Simulation summary

Crystal	System	Functional	Remark	ΔE‡_fwd relative to the local minimum adjoining the TS on the reactant side [eV]	Intrinsic reverse barrier from the local minimum adjoining the transition state on the product side [eV]
the reaction Al(C2H5)Cl* → Al(C2H5)* + Cl* on RhAl(110)	-	non-spin-polarized r²SCAN+rVV10//rev-vdW-DF2	the same calculation in rev-vdW-DF2 missed its lab check; these minima needn't be the lowest	0.040	0.165
elementary step CH3C(CH)C(CH3)CHO* + * → CH3C(C)C(CH3)CHO* + H* on Ru(10-15)	-	non-spin-polarized r²SCAN+rVV10//rev-vdW-DF2 in VASP	the same calculation in rev-vdW-DF2 missed its lab check; these minima needn't be the lowest	0.066	0.795
elementary step CH3CH2CHCH2* + * → CH3CHCHCH2* + H* on Rh(211)	-	non-spin-polarized r²SCAN+rVV10//rev-vdW-DF2	the same calculation in rev-vdW-DF2 missed its lab check; these minima needn't be the lowest	0.036	0.511
scission of surface-bound CHCHCC into surface-bound C2H2 and C2 on Mo(111)	-	non-spin-polarized r²SCAN+rVV10//rev-vdW-DF2 in VASP	the same calculation in rev-vdW-DF2 missed its lab check; these minima needn't be the lowest	0.555	0.816
C2H2* decomposition to CHC* + H* on Al3Ti(110)	-	non-spin-polarized r²SCAN+rVV10//rev-vdW-DF2	the same calculation in rev-vdW-DF2 missed its lab check; these minima needn't be the lowest	0.471	0.095
Ir(C2H4)(a) → Ir(a) + C2H4(a) on the (211) face of iridium	-	non-spin-polarized r²SCAN+rVV10//rev-vdW-DF2 in VASP	the same calculation in rev-vdW-DF2 missed its lab check; these minima needn't be the lowest	0.146	0.278
the reaction CH3I* → CH3* + I* on IrSi(011)	-	non-spin-polarized r²SCAN+rVV10//rev-vdW-DF2	the same calculation in rev-vdW-DF2 missed its lab check; these minima needn't be the lowest	0.505	1.387
scission of surface-bound CH2NH2 into surface-bound CH2 and NH2 on Cu(111)	-	non-spin-polarized r²SCAN+rVV10//rev-vdW-DF2	the same calculation in rev-vdW-DF2 missed its lab check; these minima needn't be the lowest	1.325	0.675
reaction HN(CH3)2* → N(CH3)2* + H* on hexagonal MoSi2(10-11)	-	non-spin-polarized r²SCAN+rVV10//rev-vdW-DF2	the same calculation in rev-vdW-DF2 missed its lab check; these minima needn't be the lowest	0.493	0.720
the reaction Ta(HF)NF* → TaNF* + HF* on ε-TaN(10-11)	-	non-spin-polarized r²SCAN+rVV10//rev-vdW-DF2 in VASP	the same calculation in rev-vdW-DF2 missed its lab check; these minima needn't be the lowest	0.160	0.357
SiClCH3* decomposition to SiCH3* + Cl* on CoSi(100)	-	non-spin-polarized r²SCAN+rVV10//rev-vdW-DF2	the same calculation in rev-vdW-DF2 missed its lab check; these minima needn't be the lowest	0.040	0.077
decomposition of *Ti(NH2)Br to *TiBr and *NH2 over TiN(100)	-	non-spin-polarized r²SCAN+rVV10//rev-vdW-DF2	the same calculation in rev-vdW-DF2 missed its lab check; these minima needn't be the lowest	2.036	0.009
reaction CH3C(C)CH3* → CH3C(C)CH2* + H* on β-Mo2N(001)	-	non-spin-polarized r²SCAN+rVV10//rev-vdW-DF2	the same calculation in rev-vdW-DF2 missed its lab check; these minima needn't be the lowest	0.735	0.787
reaction SiH2OCH(CH3)2* → SiHOCH(CH3)2* + H* on C49-TiSi2(021)	-	non-spin-polarized r²SCAN+rVV10//rev-vdW-DF2	the same calculation in rev-vdW-DF2 missed its lab check; these minima needn't be the lowest	0.538	0.050
CH3O* decomposition to CH3* + O* on NiSi2(111)	-	non-spin-polarized r²SCAN+rVV10//rev-vdW-DF2 in VASP	the same calculation in rev-vdW-DF2 missed its lab check; these minima needn't be the lowest	2.489	2.277
the reaction Ta(CH3CH(CH2)CH3)F4* + H* → TaF4* + CH3CH(CH3)CH3* on Al3Ta(110)	-	non-spin-polarized r²SCAN+rVV10//rev-vdW-DF2	the same calculation in rev-vdW-DF2 missed its lab check; these minima needn't be the lowest	0.753	0.984
decomposition of *AlH(CH3)2 to *AlH(CH3) and *CH3 over RuAl(100)	-	non-spin-polarized r²SCAN+rVV10//rev-vdW-DF2 in VASP	the same calculation in rev-vdW-DF2 missed its lab check; these minima needn't be the lowest	0.809	-0.016
AlH2Br* decomposition to AlHBr* + H* on Al3Sc(111)	-	non-spin-polarized r²SCAN+rVV10//rev-vdW-DF2 in VASP	the same calculation in rev-vdW-DF2 missed its lab check; these minima needn't be the lowest	-0.008	0.189
the reaction Al(CH3)F2* → Al(CH3)F* + F* on IrAl(110)	-	non-spin-polarized r²SCAN+rVV10//rev-vdW-DF2 in VASP	the same calculation in rev-vdW-DF2 missed its lab check; these minima needn't be the lowest	0.793	0.030
reaction SiN(C(CH3)(NCH3))(CH3)* → Me-amd* + Si* on NiSi(111)	Me-amd: N,N'-dimethylacetamidinate	non-spin-polarized r²SCAN+rVV10//rev-vdW-DF2 in VASP	the same calculation in rev-vdW-DF2 missed its lab check; these minima needn't be the lowest	0.390	0.499
reaction Ti(Cp)* → Ti(cyclo[CCHCHCHCH])* + H* on γ-TiAl(110)	-	non-spin-polarized r²SCAN+rVV10//rev-vdW-DF2	the same calculation in rev-vdW-DF2 missed its lab check; these minima needn't be the lowest	1.765	0.678
reaction CCN* → CN* + C* on Mo3Si(110)	-	non-spin-polarized r²SCAN+rVV10//rev-vdW-DF2	the same calculation in rev-vdW-DF2 missed its lab check; these minima needn't be the lowest	1.218	0.790
elementary step CH2NH2* + * → CHNH2* + H* on W(110)	-	non-spin-polarized r²SCAN+rVV10//rev-vdW-DF2 in VASP	the same calculation in rev-vdW-DF2 missed its lab check; these minima needn't be the lowest	0.551	1.066
decomposition of *Nb(CO)2 to *Nb(CO) and *CO over NbSi2(10-12)	-	non-spin-polarized r²SCAN+rVV10//rev-vdW-DF2	the same calculation in rev-vdW-DF2 missed its lab check; these minima needn't be the lowest	0.598	0.036